DFT results

Q: What does DFT (r2SCAN) give for an O atom (bonded to 1 In and 2 Ga; 2.70 Å from the defect) at an O vacancy holding one H (charge +1; as H on metal; the missing O was bonded to 3 Ga and 1 Zn; nearest metals Ga at 1.8 Å, Ga at 2.0 Å, Ga at 2.4 Å, Zn at 2.6 Å and Ga at 3.6 Å) in amorphous indium gallium zinc oxide with an atomic ratio of In:Ga:Zn = 1:4:1 (remark: such values missed their lab check; a learned potential made the glass)?
A: The nuclear quadrupole coupling constant C_Q of ¹⁷O is 5.70 MHz and the η (EFG) is 0.13.

Task: estimate the HSE06 on r2SCAN geometries result for an O atom (bonded to 1 In, 1 Ga and 1 Zn; 3.49 Å from the defect) at an O vacancy with one H 3.6 Å away (charge -1; as H on metal; the missing O was bonded to 3 In; the metals nearest to the vacant site are Ga at 1.7 Å, In at 1.7 Å, In at 2.3 Å, In at 3.1 Å and In at 3.1 Å) in amorphous indium gallium zinc oxide with an atomic ratio of In:Ga:Zn = 3:1:1 (remark: such values missed their lab check; a learned potential made the glass; it may ionize in a larger cell; metals trap two of the electrons, and in HSE06 such forms are almost never as stable as charge +1).
Answer: nuclear quadrupole coupling constant C_Q of ¹⁷O 5.48 MHz

Task: estimate the LAK on r2SCAN geometries result for an O atom (neighbours In at 2.08 Å (which has 5 O), In at 2.13 Å (5 O), In at 2.15 Å (6 O), In at 2.46 Å (6 O); 3.92 Å from the defect) at interstitial H (charge -1; as H on metal; nearest metals In at 2.1 Å, In at 2.2 Å, In at 2.4 Å, In at 2.5 Å and In at 3.2 Å) in amorphous In2O3 (remark: such values missed their lab check; a learned potential made the glass; usually not the lowest form at this charge; includes a lasting rearrangement of the glass).
Answer: nuclear quadrupole coupling constant C_Q of ¹⁷O 2.90 MHz and η (EFG) 0.58

Q: What does DFT (r2SCAN) give for an O atom (bonded to 2 In and 1 Ga; 3.78 Å from the defect) at an O vacancy (charge 0; the missing O was bonded to 2 In and 1 Ga; nearest metals In at 1.7 Å, Ga at 1.9 Å, In at 2.4 Å, In at 3.4 Å and In at 3.4 Å) in a-In-Ga-O (cation ratio In:Ga = 2:1) (remark: such values missed their lab check; a learned potential made the glass; it may ionize in a larger cell)?
A: The nuclear quadrupole coupling constant C_Q of ¹⁷O is 3.64 MHz and the η (EFG) is 0.35.

Task: estimate the DFT (r2SCAN) result for an O atom (bonded to 2 In and 2 Ga; 2.84 Å from the defect) at an O vacancy holding two H (charge 0; as two H on metals; the missing O was bonded to 2 In and 1 Zn; nearest metals Zn at 2.0 Å, In at 2.1 Å, Zn at 2.9 Å, In at 3.1 Å and Zn at 3.4 Å) in amorphous indium gallium zinc oxide with an atomic ratio of In:Ga:Zn = 2:1:2 (remark: such values missed their lab check; a learned potential made the glass; includes a lasting rearrangement of the glass).
Answer: nuclear quadrupole coupling constant C_Q of ¹⁷O 2.11 MHz and η (EFG) 0.80

Task: estimate the DFT (r2SCAN) result for an O atom (bonded to 2 In and 1 Zn; 3.43 Å from the defect) at an O vacancy (charge +2; the missing O was bonded to 4 Zn; nearest metals Zn at 2.5 Å, Zn at 2.6 Å, Zn at 2.6 Å, Zn at 2.9 Å and Zn at 3.0 Å) in amorphous indium gallium zinc oxide with an atomic ratio of In:Ga:Zn = 5:1:6 (remark: such values missed their lab check; a learned potential made the glass).
Answer: nuclear quadrupole coupling constant C_Q of ¹⁷O 4.54 MHz and η (EFG) 0.78

Q: What does DFT (r2SCAN) give for an O atom (bonded to 4 In; 2.77 Å from the defect) (the higher in coupling of 2 such) at an O vacancy holding two H (charge +2; as one H on metal and a hydroxyl; the missing O was bonded to 3 In and 1 Ga; nearest metals In at 2.1 Å, Ga at 2.2 Å, In at 2.2 Å, In at 2.5 Å and In at 3.4 Å) in a-In-Ga-O (cation ratio In:Ga = 3:1) (remark: such values missed their lab check; a learned potential made the glass)?
A: The nuclear quadrupole coupling constant C_Q of ¹⁷O is 2.49 MHz and the η (EFG) is 0.56.

Task: estimate the DFT (r2SCAN) result for an O atom (bonded to 3 Ga and 1 Zn; 3.50 Å from the defect) at interstitial H (charge +1; as a hydroxyl; nearest metals Ga at 2.4 Å, Ga at 2.4 Å, Ga at 2.6 Å, Zn at 2.7 Å and Zn at 3.1 Å) in a-Ga-Zn-O (cation ratio Ga:Zn = 5:1) (remark: such values missed their lab check; a learned potential made the glass).
Answer: nuclear quadrupole coupling constant C_Q of ¹⁷O 3.97 MHz and η (EFG) 0.45

Task: estimate the LAK on r2SCAN geometries result for an O atom (bonded to 1 In and 2 Ga; 2.89 Å from the defect) at an O vacancy holding one H (charge -1; as H on metal; the missing O was bonded to 3 Ga; nearest metals Ga at 1.8 Å, Ga at 1.8 Å, Ga at 2.0 Å, Ga at 3.3 Å and Ga at 3.6 Å) in a-In-Ga-O (cation ratio In:Ga = 1:5) (remark: such values missed their lab check; a learned potential made the glass; metals trap two of the electrons, and in HSE06 such forms are almost never as stable as charge +1).
Answer: nuclear quadrupole coupling constant C_Q of ¹⁷O 4.30 MHz

Q: What does HSE06 on r2SCAN geometries give for an O atom (bonded to 2 In and 1 Ga; 2.73 Å from the defect) at an O vacancy with one H 3.5 Å away (charge -1; as H on metal; the missing O was bonded to 2 In and 1 Ga; the metals nearest to the vacant site are In at 1.7 Å, In at 1.8 Å, In at 2.1 Å, In at 3.0 Å and In at 3.6 Å) in amorphous In-Ga-Zn oxide (In:Ga:Zn = 4:1:1) (remark: such values missed their lab check; a learned potential made the glass; it may ionize in a larger cell; metals trap two of the electrons, and in HSE06 such forms are almost never as stable as charge +1)?
A: The nuclear quadrupole coupling constant C_Q of ¹⁷O is -3.78 MHz.

Task: estimate the r2SCAN with semicore states result for an O atom (bonded to 3 In at 2.18 to 2.26 Å) in a-In-Zn-O (cation ratio In:Zn = 5:1) (defect-free, melt-quenched sample 4) (remark: such values missed their lab check; a learned potential made the glass).
Answer: nuclear quadrupole coupling constant C_Q of ¹⁷O 2.15 MHz

Task: estimate the HSE06 on r2SCAN geometries result for an O atom (bonded to 1 Ga and 2 Zn; 2.89 Å from the defect) at an O vacancy (charge 0; the missing O was bonded to 2 Ga and 1 Zn; nearest metals Ga at 1.6 Å, Zn at 1.7 Å, Ga at 2.8 Å, Zn at 3.0 Å and Ga at 3.2 Å) in a-Ga-Zn-O (cation ratio Ga:Zn = 1:1) (remark: such values missed their lab check; a learned potential made the glass).
Answer: nuclear quadrupole coupling constant C_Q of ¹⁷O 4.73 MHz

Task: estimate the HSE06 on r2SCAN geometries result for an O atom (bonded to 2 In and 1 Ga; 3.81 Å from the defect) at an O vacancy with one H 2.3 Å away (charge +1; as H on metal; the missing O was bonded to 1 In, 1 Ga and 1 Zn; the metals nearest to the vacant site are In at 2.1 Å, Zn at 2.4 Å, Ga at 3.3 Å, In at 3.5 Å and Zn at 3.7 Å) in low-density amorphous InGaZnO₄ (5.24 g/cm³) (remark: such values missed their lab check; a learned potential made the glass; includes a lasting rearrangement of the glass).
Answer: nuclear quadrupole coupling constant C_Q of ¹⁷O 4.66 MHz

Task: estimate the LAK on r2SCAN geometries result for an O atom (bonded to 1 Ga and 2 Zn; 3.04 Å from the defect) at an O vacancy (charge +2; the missing O was bonded to 1 Ga and 3 Zn; nearest metals Zn at 2.3 Å, Zn at 2.4 Å, Zn at 2.5 Å, Ga at 3.1 Å and Zn at 3.4 Å) in a-Ga-Zn-O (cation ratio Ga:Zn = 1:5) (remark: such values missed their lab check; a learned potential made the glass; includes a lasting rearrangement of the glass).
Answer: nuclear quadrupole coupling constant C_Q of ¹⁷O -4.66 MHz

Task: estimate the HSE06 on r2SCAN geometries result for an O atom (bonded to 3 Ga; 1.86 Å from the defect) at an O vacancy holding two H (charge +2; as one H on metal and a hydroxyl; the missing O was bonded to 1 In and 2 Ga; nearest metals Ga at 1.9 Å, In at 1.9 Å, Ga at 3.1 Å, Ga at 3.2 Å and Ga at 3.6 Å) in amorphous indium gallium zinc oxide with an atomic ratio of In:Ga:Zn = 2:3:1 (remark: such values missed their lab check; a learned potential made the glass; includes a lasting rearrangement of the glass; the sign means little, as η is near 1).
Answer: nuclear quadrupole coupling constant C_Q of ¹⁷O 2.94 MHz

Q: What does DFT (r2SCAN) give for an O atom (bonded to 3 Ga; 3.00 Å from the defect) at an O vacancy with two H 3.4 and 5.8 Å away (charge +2; as one H on metal and a hydroxyl; the missing O was bonded to 2 Ga and 1 Zn; the metals nearest to the vacant site are Ga at 1.7 Å, Ga at 2.0 Å, Zn at 2.2 Å, Ga at 3.3 Å and Zn at 3.4 Å) in amorphous Ga-Zn oxide (Ga:Zn = 2:1) (remark: such values missed their lab check; a learned potential made the glass; includes a lasting rearrangement of the glass)?
A: The nuclear quadrupole coupling constant C_Q of ¹⁷O is 4.37 MHz and the η (EFG) is 0.66.